Computed values

Q: What does HSE06 (partly with r²SCAN force constants) + T-matrix and Boltzmann transport give for oxygen substituting for carbon in 4H-SiC (No. 186) (4H, hexagonal C site, charge state +1, 1 unpaired electron, defect concentration 1×10²⁰ cm⁻³, free-carrier scattering neglected) (remark: the same calculation in r2SCAN missed its lab check on dopants that give free carriers; the defect's scattering is probably a little low; leaves out scattering by the defect's spin or reorientation; from a small supercell, whose images affect the defect strongly)?
A: The average defect scattering rate of 2 THz phonons from the force-constant difference alone is 0.34 ns⁻¹, the average defect scattering rate of 3 THz phonons from the force-constant difference alone is 2.0 ns⁻¹, the average defect scattering rate of 4 THz phonons from the force-constant difference alone is 8.4 ns⁻¹, the average defect scattering rate of 6 THz phonons from the force-constant difference alone is 120 ns⁻¹, the average defect scattering rate of 8 THz phonons from the force-constant difference alone is 130 ns⁻¹ and the average defect scattering rate of 12 THz phonons from the force-constant difference alone is 91 ns⁻¹.

Q: What does r²SCAN-D4//ωB97X-D3(BJ) give for the gas-phase dissociative electron attachment e⁻ + RuF3Cl → RuF2Cl⁻ + F (remark: not checked against measurements; a ground state's spin is unsure)?
A: The 0 K thermochemical threshold energy is 0.82 eV.

Q: What does HSE06 + Boltzmann transport with a constant mean free path give for rock-salt ScSe (relaxed using the r2SCAN functional) (remark: not checked against measurements; the lattice has imaginary phonons at 295 K in one or more functionals)?
A: The three-axis average of the transverse orbital MR at a field-mean free path product of 100 T nm is 0.74 %, the three-axis average of the transverse orbital MR at a field-mean free path product of 1000 T nm is 12 %, the longitudinal orbital MR ratio [ρ(B) − ρ(0)]/ρ(0) at Bℓ = 100 T nm, three-axis mean is 0.46 % and the longitudinal orbital MR ratio [ρ(B) − ρ(0)]/ρ(0) at Bℓ = 1000 T nm, three-axis mean is 3.6 %.

Q: What does rev-vdW-DF2 on r²SCAN+rVV10 geometries give for one Xe atom in organosilicate glass (SiCOH) with 25% of its bridges as Si-CH2-Si (Si32C16O48H32 model) (at the bottleneck in one glass model, encircled by 11 Si, 3 C and 8 O atoms, centred 1.23 Å from the closest atom of the undistorted host, tightest contact 2.44 Å from guest Xe to host H) (remark: not checked against measurements; the glass is a bond-switching model)?
A: The permeation energy barrier ΔE_perm (top of the easiest pathway through the glass, with the free gas as zero) is 2.31 eV and the overall diffusion barrier along the optimal minimum-energy path (MEP) through the glass, referenced to the lowest-energy site is 2.71 eV.

Task: estimate the optB88-vdW//PBE0-D3(BJ) result for the gas-phase reaction AlH(CH3)F → AlF + CH4 (remark: not checked against measurements).
Answer: ΔHr(T = 298 K) 43.0 kJ mol⁻¹

Task: estimate the HSE06 on r²SCAN geometries result for an O atom (bonded to 3 Ga at 1.85 to 1.93 Å) in amorphous In-Ga-Zn oxide (In:Ga:Zn = 1:3:2) (defect-free, quenched sample 2) (remark: such values missed their lab check; a learned potential made the glass).
Answer: electric quadrupole coupling constant C_Q of the O-17 nucleus 6.39 MHz

Task: estimate the HSE06 result for m-phase HfO2 (P21/c) containing lanthanum at 3.12% and niobium at 3.12% of all cations (fully relaxed Hf30LaNbO64 supercell, one special quasi-random structure) (remark: not checked against measurements).
Answer: shortest pseudocubic lattice parameter 5.144 angstrom, length of the middle pseudocubic axis 5.187 angstrom and pseudocubic long-axis length 5.318 angstrom

Task: estimate the HSE06 ΔSCF on r²SCAN geometries result for an In atom (neighbours O at 2.08, 2.10, 2.10, 2.16, 2.22 and 2.48 Å; nearest metal In at 3.20 Å) in a-In–Ga–Zn–O with cation ratio In:Ga:Zn = 1:2:1 (quenched structure 4, no defects) (remark: not checked against measurements; a learned potential made the glass).
Answer: In 3d XPS binding energy shift vs. the mean over In atoms in the defect-free film -0.31 eV

Task: estimate the RPBE result for a pseudomorphic Zn film on Os(0001) (remark: the same calculation in r2SCAN+rVV10 missed its lab check on wetting).
Answer: energy cost per film atom of growing monolayer 1 from strain-free bulk metal (negative when wetting is favoured) -0.73 eV, differential formation energy per atom of monolayer 2 (reference: unstrained bulk metal) -0.13 eV, differential formation energy per atom of monolayer 3 (reference: unstrained bulk metal) -0.04 eV, areal energy cost of depositing the first monolayer from the bulk metal (negative if favorable) -1.78 J/m^2, adsorption energy per atom of the first monolayer, free-atom reference (positive = exothermic) 1.47 eV and burial energy per atom of the first monolayer, below the substrate's top layer 1.20 eV

Q: What does PBEsol ΔSCF on r²SCAN+rVV10 geometries give for a Cl atom (in Cl3H2HfO3Ti; bonded to Ti; accepting an H bond from O; one of 3 alike) of the adsorbed product of the step Hf-O-H* + TiCl4 → Hf-O-TiCl3* + HCl (earlier: HfCl4 binds at O-H and loses Cl as HCl, then H2O replaces the grafted group's Cl with OH, releasing HCl (three times)) on α-cristobalite SiO2(101) with 4.9 Q³ silanols/nm² (areal coverage of 0.61 per square nanometer) (remark: not checked against measurements; the product may have lower forms)?
A: The chemical shift ΔEb of the chlorine 2p3/2 binding energy relative to chlorine bonded to titanium in TiCl4 vapour is -1.56 eV.

Task: estimate the r2SCAN result for an In atom (bonded to 6 O; 3.85 Å from the defect) at an O vacancy holding one H (charge -1; as H on metal; the missing O was bonded to 3 In; nearest metals In at 1.4 Å, In at 1.9 Å, In at 2.3 Å, In at 3.1 Å and In at 3.8 Å) in In2O3 in the amorphous phase (remark: such values missed their lab check, which had only other elements; a learned potential made the glass; metals trap two of the electrons, and in HSE06 such forms are almost never as stable as charge +1).
Answer: ¹¹⁵In quadrupole coupling C_Q (eQV_zz/h) -288 MHz and EFG tensor asymmetry 0.89

Task: estimate the r²SCAN+rVV10 result for gadolinium-doped tetragonal ZrO2 (space group P42/nmc) with Gd on 6.25% of its cation sites and compensating vacancies on 1.56% of its O sites (fully relaxed Zr30Gd2O63 supercell, one special quasi-random structure) (remark: not checked against measurements).
Answer: ε∞ (mean) 5.05

Q: What does harmonic transition-state theory on r²SCAN+rVV10//rev-vdW-DF2 give for BH2OC(CF3)(CHC(CF3)(O))* → BHOC(CF3)(CHC(CF3)(O))* + H* on Ir(111) (remark: the same calculation in rev-vdW-DF2 missed its lab check on barriers; the saddle has no imaginary mode on a rigid slab; the barrier may be too low, as DFT didn't follow the whole path; the barrier may be far too high, as the path may not begin at the reactant's lowest pose)?
A: The log10 of the backward rate constant in site⁻¹ s⁻¹ at 300 °C and unit coverages is 5.6 and the log10 of the reactive uptake coefficient per gas-surface collision at T = 300 °C is 0.0.

Task: estimate the HSE06 on r²SCAN+rVV10 geometries result for a 5-layer stack of WS2 in AbA BcB CaC BcB CaC stacking (sites lettered from the bottom, anions in capitals) (remark: not checked against measurements).
Answer: CB edge position (K point) vs. top vacuum level -3.896 eV, projected weight of the lowest-energy conduction band state on layer 1 from the bottom 100 %, projected weight of the lowest-energy conduction band state on layer 2 from the bottom 0.00 %, projected weight of the lowest-energy conduction band state on layer 3 from the bottom 0.00 %, projected weight of the lowest-energy conduction band state on layer 4 from the bottom 0.00 % and projected weight of the lowest-energy conduction band state on layer 5 from the bottom 0.00 %

Q: What does r²SCAN-D4/SMD//B3LYP-D4 give for Si–Si bond cleavage in the silicon cluster model Si(SiH3)2(OH)-SiH3 by HF with HCl in aqueous solution (associative route in 1 M pre-associated etchant with 3 extra explicit solvent waters) (remark: this method missed its lab check)?
A: The Gibbs free energy barrier at 25 °C (largest rise from the reactants or any preceding minimum) is 120.3 kJ mol⁻¹ and the base-10 logarithm of the per-bond Eyring rate in s⁻¹ at 25 °C and a pre-associated etchant concentration of 1 mol L⁻¹ is -8.3.

Q: What does PBE0-D3(BJ) give for the gas-phase reaction GaH2(OSiMe3) → GaH2 + OSiMe3?
A: The r(Ga-O), leaving ligand, reactant geometry is 1.771 angstrom, the total Wiberg-Mayer bond order to the dissociating ligand is 0.88, the relaxed stretching force constant of the bond being broken is 373 N/m, the net Bader charge on the leaving group in the reactant is -0.66 e and the De (frozen fragment geometries) is 465 kJ mol⁻¹.